Simulation summary

Q: What does r2SCAN+rVV10 give for the dangling bond of a carbon antisite (top-layer silicon site, bonded to three carbon atoms) near the polar-face 4H-SiC–SiO2 interface of model 4 (0.9 Å into the 4H-SiC from interface 1, the Si face, (0001), of 4H-SiC against SiO2, total charge 0, reaction: C• + H2 → C-H + H) (remark: one path at one site in one model; the same calculation in HSE06 missed its lab check)?
A: The energy of the initial state relative to the neutral dangling bond alone and H2 in the gas is 0.00 eV, the energy of the transition state relative to the neutral dangling bond alone and H2 in the gas is 0.55 eV, the energy of the final state relative to the neutral dangling bond alone and H2 in the gas is 0.44 eV and the reaction energy from separated reactants to separated products is 0.57 eV.

Task: estimate the PBEsol on rescaled r2SCAN geometries result for a free-standing 0.74 nm thick (111) film of nickel monoaluminide (NiAl) (Pm-3m) (9 atomic layers thick, Al-terminated top and bottom, top side covered with 7.1 ordered Cl adatoms per nm², current in the [10-1] direction at 300 K) (remark: not checked against measurements).
Answer: ballistic conductance per width (Fermi level shifted by -0.2 eV) 7.41 G₀/nm, ballistic conductance per width (Fermi level shifted by -0.1 eV) 8.13 G₀/nm, ballistic conductance per width (Fermi level shifted by +0.1 eV) 9.88 G₀/nm and ballistic conductance per width (Fermi level shifted by +0.2 eV) 10.2 G₀/nm

Task: estimate the PBE0-D3(BJ)//ωB97X-D3(BJ) result for the reactant complex of the gas-phase oxidative addition Ru(Me-amd)2(CO) + HCl → RuH(Me-amd)2Cl(CO) (singlet; Me-amd: N,N'-dimethylacetamidinate) (remark: not checked against measurements).
Answer: enthalpy at 298 K relative to the separated reactants -22.2 kJ/mol

Q: What does detailed balance with unit sticking on rev-vdW-DF2 give for AlCpI2 adsorbed on Al/Ir-terminated IrAl(110) (remark: this method missed its lab check on binding energies; some starts fell apart, so it may be short-lived)?
A: The log10 of the desorption rate constant in s⁻¹ (200 °C) is -18.7, the log10 of the desorption rate constant in s⁻¹ (300 °C) is -12.0 and the log10 of the desorption rate constant in s⁻¹ (400 °C) is -7.3.

Q: What does harmonic transition-state theory on optB88-vdW//rev-vdW-DF2 give for the bond scission of adsorbed CH3NH2 that gives CH3* and NH2* on Si-terminated C54-type TiSi2(111) (remark: the same calculation in rev-vdW-DF2 missed its lab check on barriers)?
A: The log10 of the forward rate constant in s⁻¹ (200 °C) is -4.3, the log10 of the forward rate constant in s⁻¹ (300 °C) is -1.2, the log10 of the forward rate constant in s⁻¹ (400 °C) is 1.0, the log10 of the backward rate constant in s⁻¹ (300 °C, per site at unit coverages) is -7.7 and the log10 of the reaction probability per collision from the gas (300 °C) is -11.2.

Q: What does r2SCAN give for a Ga atom (bonded to 4 O at 1.82 to 1.86 Å) in amorphous In-Ga-Zn oxide (In:Ga:Zn = 1:3:6) (defect-free, quenched sample 2) (remark: such values missed their lab check; a learned potential made the glass)?
A: The quadrupole coupling C_Q of ⁷¹Ga is 11.6 MHz and the field-gradient asymmetry η is 0.51.

Task: estimate the r2SCAN on r2SCAN+rVV10 geometries result for a C atom (in C4F5; bonded to 2 C and F) of reacted hexafluorobutadiene (split into C4F5 (on Ti) and F (on Ti)) on clean TiN(100) (at a coverage of 0.86/nm²) (remark: other products may be lower).
Answer: Bader charge of C (ground state) 0.51 e, Bader charge of C (with the core hole, counting its charge) -0.66 e and adsorbate's gain of Bader electrons with the core hole (which overstates the charge transfer) 0.71

Q: What does r2SCAN give for an O atom (bonded to 1 In, 1 Ga and 2 Zn; 2.78 Å from the defect) at an O vacancy (charge 0; the missing O was bonded to 1 In and 3 Zn; nearest metals In at 1.7 Å, Zn at 2.0 Å, Zn at 2.3 Å, Zn at 2.5 Å and Zn at 3.4 Å) in amorphous In-Ga-Zn oxide (In:Ga:Zn = 3:1:2) (remark: such values missed their lab check; a learned potential made the glass; it may ionize in a larger cell)?
A: The quadrupole coupling C_Q of ¹⁷O is 2.76 MHz and the field-gradient asymmetry η is 0.30.

Q: What does HSE06+D3(BJ)//r2SCAN+rVV10 give for a single Cu adatom on Si(100)-(2×1), with one OH and one H on each dimer, and every OH on the same side of the row (before reaction with the surface) (remark: the same calculation in r2SCAN+rVV10 missed its lab check; an atom lies within the surface)?
A: The binding energy against the free atom (positive if bound) is 1.83 eV.

Task: estimate the ωB97M-V//r2SCAN+rVV10 result for Mo(CO)6 on amorphous Si3N4 (4.3 NH2 and 4.3 NH per nm²) (coverage 0.86 per nm², reacted: MoC6H2NO6 (with NH2 from the surface, on Si)) (remark: not checked against measurements; one small patch, and a learned potential made the glass; the surface is metastable, as it has a lower form; other products may be lower).
Answer: reactive adsorption energy from the gas (negative if exothermic) -0.44 eV

Q: What does r2SCAN ΔSCF on r2SCAN+rVV10 geometries give for a Cl atom (bonded to W) of intact adsorbed WOCl4 on clean RuAl(110) (at a coverage of 1.00/nm²) (remark: its lab check passed, but had no case like this; at best metastable, as a reacted form is lower; a charge-transfer final state, so the main line may lie higher)?
A: The core-level Cl 2p3/2 binding energy (from the Fermi level, calibrated to one measured line) is 197.87 eV.

Q: What does PBEsol (partly with r2SCAN force constants) + T-matrix and Boltzmann transport give for substitutional La on the C site (La_C) in 4H-carborundum (polytype 4H, h site of the C sublattice, charge q = -1, relaxed geometry with off-site La, free-carrier scattering omitted, defect density 1e20/cm³) (remark: the same calculation in r2SCAN missed its lab check on dopants that give free carriers; the defect's scattering is probably a little low; from a small supercell, whose images affect the defect strongly)?
A: The lattice thermal conductivity at 300 K (perpendicular to c) is 107 W/(m K) and the lattice thermal conductivity at 300 K (along c) is 98.2 W/(m K).

Q: What does HSE06 on r2SCAN geometries give for a Ga atom (neighbours O at 1.85, 1.87, 1.87 and 1.88 Å; nearest metal In at 3.17 Å; 3.57 Å from the defect) at interstitial H (charge +1; as a hydroxyl; nearest metals Ga at 2.3 Å, Ga at 2.3 Å, Zn at 2.4 Å, Zn at 2.5 Å and In at 2.6 Å) in amorphous phase of In-Ga-Zn-O with 2:2:1 cation stoichiometry (remark: such values missed their lab check; a learned potential made the glass; includes a lasting rearrangement of the glass)?
A: The quadrupole coupling C_Q of ⁷¹Ga is -13.8 MHz and the field-gradient asymmetry η is 0.63.

Q: What does RPBE ΔSCF on r2SCAN+rVV10 geometries give for a C atom (in C2H5; bonded to 2 H and C, and to Si of the surface) of reacted GaEt3 (split into C4H10Ga (on Co and Si) and C2H5 (on Si)) on pristine CoSi2(111) terminated by a complete Si–Co–Si triple layer (at a coverage of 0.91/nm²) (remark: its lab check passed, but had no case like this; other products may be lower)?
A: The core-level C 1s binding energy (from the Fermi level, calibrated to one measured line) is 283.37 eV.

Q: What does HSE06 give for a C–N defect pair (C_O–N_O) in monoclinic hafnium(IV) oxide (charge 0, spin 1/2, on the O site with 4 Hf at a mean 2.20 Å and the O site with 3 Hf at a mean 2.08 Å, about C1 symmetry, nucleus: O with 3 Hf at 2.02 to 2.14 Å, 3.1 Å from the atom with the most spin) (remark: this charge is never the stable one)?
A: The isotropic ¹⁷O hyperfine coupling a is -4.09 MHz, the axial ¹⁷O hyperfine coupling b (A∥ = a + 2b) is -1.77 MHz, the quadrupole coupling eQVzz/h of ¹⁷O is -0.85 MHz, the field-gradient asymmetry η is 0.56, the net spin on the atom (in its Voronoi cell) is 0.016 electrons and the net s spin on the atom (in its PAW sphere) is 0.001 electrons.

Q: What does HSE06 on r2SCAN geometries give for Bi-substituted 4H-SiC (P63mc, 2.78% of C atoms replaced, dopant density 1.3×10²¹ cm⁻³) (neutral impurity under periodic boundary conditions, hexagonal-layer site surrounded by 4 Si, site-symmetry group 3m, cell held at the undoped r2SCAN lattice, without spin-orbit coupling) (remark: not checked against measurements; another form is close in energy, and other methods may prefer it; dopant states pin the Fermi level, so the carrier count is an estimate; the valence band edge is ill-defined)?
A: The calculated mean energy of the second-lowest minority-spin impurity band in the gap (above the valence band edge) is 0.77 eV, the calculated bottom of the second-lowest minority-spin impurity band in the gap (above the valence band edge) is 0.38 eV, the calculated top of the second-lowest minority-spin impurity band in the gap (above the valence band edge) is 0.990 eV, the filling of the second-lowest minority-spin impurity band in the gap is 100 %, the share on Bi of the second-lowest minority-spin impurity band in the gap is 31 % and the share on Bi's neighbors of the second-lowest minority-spin impurity band in the gap is 15 %.